Computed values

According to GGA-PBE, PdSn4 (space group Ccce) (-0.75% biaxial strain in the (100) plane) has an energy relative to the unstrained structure of 0.921 meV atom⁻¹ and a direction-averaged in-plane stress σ_ip (positive for tension) of -0.727 GPa. At the r²SCAN level, SrTl (space group Pm-3m, no. 221) (+2.4% (001) biaxial strain) (remark: doubtful) shows an energy relative to the unstrained structure of 6.843 meV atom⁻¹. According to Tersoff (force field), SiGe (space group Pm, no. 6) (under uniaxial strain of -3% in the [001] direction) has an energy relative to the unstrained structure of 8.643 meV atom⁻¹ and an axial stress under uniaxial loading (tensile positive) of -4.270 GPa. According to GGA-PBE, TiSi2O6 (space group C2, no. 5) (-1% (100) biaxial strain) has an energy relative to the unstrained structure of 0.538 meV atom⁻¹ and a direction-averaged in-plane stress σ_ip (positive for tension) of -0.610 GPa. At the GFN1-xTB (tight binding) level, In5P4As (space group R3m, no. 160) (+1.5% (0001) biaxial strain) shows an energy relative to the unstrained structure of 4.092 meV atom⁻¹ and a direction-averaged in-plane stress σ_ip (positive for tension) of 1.627 GPa. At the MACE-MPA-0+D3(BJ) (machine-learned potential) level, NaNO2 (space group Imm2) (-1.6% uniaxial strain along [001]) shows an energy relative to the unstrained structure of 0.783 meV atom⁻¹ and an axial stress under uniaxial loading (tensile positive) of -1.211 GPa. According to MACE-MPA-0 (machine-learned potential), MgAg4Cd2Sn (space group R-3m, no. 166) (under uniaxial strain of -1.5% in the [0001] direction) has an energy relative to the unstrained structure of 0.949 meV atom⁻¹ and an axial stress under uniaxial loading (tensile positive) of -1.044 GPa. According to MACE-MPA-0 (machine-learned potential), PtPdNi2Si4 (space group Pm, no. 6) (+1.6% (010) biaxial strain) has an energy relative to the unstrained structure of 3.529 meV atom⁻¹ and a direction-averaged in-plane stress σ_ip (positive for tension) of 2.641 GPa. According to PET-OMAD-S (machine-learned potential), ZrCo6Ge6 (space group P6/mmm, no. 191) (+1.6% (11-20) biaxial strain) has an energy relative to the unstrained structure of 7.511 meV atom⁻¹ and a direction-averaged in-plane stress σ_ip (positive for tension) of 5.782 GPa. According to PET-OMAD-S (machine-learned potential), Ag3As (space group P6_3cm, no. 185) (+3% (0001) biaxial strain) has an energy relative to the unstrained structure of 12.15 meV atom⁻¹ and a direction-averaged in-plane stress σ_ip (positive for tension) of 3.560 GPa. At the GGA-PBE level, willemite-II Si3N4 (under uniaxial strain of +1.2% in the [111] direction) shows an energy relative to the unstrained structure of 2.071 meV atom⁻¹ and an axial stress under uniaxial loading (tensile positive) of 5.789 GPa. According to rigid-ion Morse (force field), SnSiO4 (space group P-42_1m, no. 113) ((001)-plane biaxial strain: +1.5%, cell clamped out of plane) has an energy relative to the unstrained structure of 7.188 meV atom⁻¹ and a direction-averaged in-plane stress σ_ip (positive for tension) of 7.136 GPa. At the GGA-PBEsol level, Hf2ZrNbO8 (space group P-4m2, no. 115) ((001)-plane biaxial strain: +2.4%, cell clamped out of plane) shows an energy relative to the unstrained structure of 22.82 meV atom⁻¹ and a direction-averaged in-plane stress σ_ip (positive for tension) of 13.94 GPa. According to MEAM (force field), bcc Fe (+4.5% (111) biaxial strain) has an energy relative to the unstrained structure of 49.50 meV atom⁻¹ and a direction-averaged in-plane stress σ_ip (positive for tension) of 13.73 GPa. At the PBE+D3 level, Se (space group P3121) (+2% uniaxial strain along [0001]) shows an energy relative to the unstrained structure of 2.118 meV atom⁻¹ and an axial stress under uniaxial loading (tensile positive) of 1.324 GPa. According to MACE-MPA-0 (machine-learned potential), Sc5InN6 (space group Cmmm, no. 65) (-3% (001) biaxial strain) has an energy relative to the unstrained structure of 30.61 meV atom⁻¹ and a direction-averaged in-plane stress σ_ip (positive for tension) of -15.18 GPa. At the Tersoff (force field) level, 21R-SiC (shear strain of +2.25% between the [11-20] and [1-100] directions) shows an energy relative to the unstrained structure of 2.959 meV atom⁻¹ and a shear stress component of 4.068 GPa. At the PET-OMat-S (machine-learned potential) level, BaFe2TiO6 (space group R3, no. 146) (under uniaxial strain of +2% in the [0001] direction) shows an energy relative to the unstrained structure of 2.676 meV atom⁻¹ and an axial stress under uniaxial loading (tensile positive) of 3.405 GPa. At the CHGNet 0.3.0 (machine-learned potential) level, an isolated sheet of HfTiSe4 (strained +1.5% along both in-plane axes) shows an energy relative to the unstrained structure of 1.631 meV atom⁻¹ and a mean in-plane 2D stress (positive = tensile) of 0.458 N/m. According to MACE-MPA-0+D3(BJ) (machine-learned potential), TiSn2S5Se (space group P3m1, no. 156) (uniaxial strain ∥ [0001]: +2.25%, transverse dimensions constant) has an energy relative to the unstrained structure of 1.140 meV atom⁻¹ and an axial stress under uniaxial loading (tensile positive) of 0.728 GPa. At the MACE-MPA-0+D3(BJ) (machine-learned potential) level, W2Mo2S7Se (space group Pm, no. 6) (-0.5% (001) biaxial strain) shows an energy relative to the unstrained structure of 0.944 meV atom⁻¹ and a direction-averaged in-plane stress σ_ip (positive for tension) of -1.687 GPa. At the MACE-MPA-0 (machine-learned potential) level, HfSnS4 (space group Imma, no. 74) (-0.75% (010) biaxial strain) shows an energy relative to the unstrained structure of 0.776 meV atom⁻¹ and a direction-averaged in-plane stress σ_ip (positive for tension) of -0.698 GPa. According to rigid-ion Morse (force field), Mg2ZnO3 (space group P-3m1, no. 164) (+0.75% (0001) biaxial strain) has an energy relative to the unstrained structure of 1.161 meV atom⁻¹ and a direction-averaged in-plane stress σ_ip (positive for tension) of 2.617 GPa. According to MEAM (force field), MnFeNi6 (space group P4/mmm, no. 123) (-1.2% (110) biaxial strain) has an energy relative to the unstrained structure of 3.449 meV atom⁻¹ and a direction-averaged in-plane stress σ_ip (positive for tension) of -4.134 GPa. According to CHGNet 0.3.0 (machine-learned potential), TiCoNiSi6 (space group I4mm, no. 107) (under uniaxial strain of +3% in the [100] direction) has an energy relative to the unstrained structure of 3.552 meV atom⁻¹ and an axial stress under uniaxial loading (tensile positive) of 2.649 GPa. According to PET-OMAD-S (machine-learned potential), scheelite-type AgReO4 (+3.6% (100) biaxial strain) has an energy relative to the unstrained structure of 6.207 meV atom⁻¹ and a direction-averaged in-plane stress σ_ip (positive for tension) of 1.833 GPa. According to GGA-PBEsol, Sn2Si3Ge5 (space group Cm, no. 8) ((100)-plane biaxial strain: +2.4%, cell clamped out of plane) has an energy relative to the unstrained structure of 13.29 meV atom⁻¹ and a direction-averaged in-plane stress σ_ip (positive for tension) of 3.572 GPa. According to GGA-PBEsol, B5N2P3 (space group Imm2, no. 44) (+1% (010) biaxial strain) has an energy relative to the unstrained structure of 2.918 meV atom⁻¹ and a direction-averaged in-plane stress σ_ip (positive for tension) of 5.214 GPa. At the Stillinger-Weber (force field) level, Cd4Hg4Te7Se (space group P3m1, no. 156) ((10-10)-plane biaxial strain: +2.4%, cell clamped out of plane) shows an energy relative to the unstrained structure of 11.47 meV atom⁻¹ and a direction-averaged in-plane stress σ_ip (positive for tension) of 2.220 GPa. According to optB88-vdW, Y2GeSnO7 (space group Cm, no. 8) (-2.25% (010) biaxial strain) (remark: doubtful: it includes the strain energy of another functional's geometry) has an energy relative to the unstrained structure of 6.797 meV atom⁻¹. According to MACE-MPA-0 (machine-learned potential), Sc2InGaN4 (space group I4/mmm, no. 139) (+3% (001) biaxial strain) has an energy relative to the unstrained structure of 19.32 meV atom⁻¹ and a direction-averaged in-plane stress σ_ip (positive for tension) of 8.400 GPa. According to GGA-PBE, PtAgCu2 (space group R-3m, no. 166) (uniaxial strain ∥ [0001]: +1.6%, transverse dimensions constant) (remark: doubtful) has an energy relative to the unstrained structure of 2.413 meV atom⁻¹.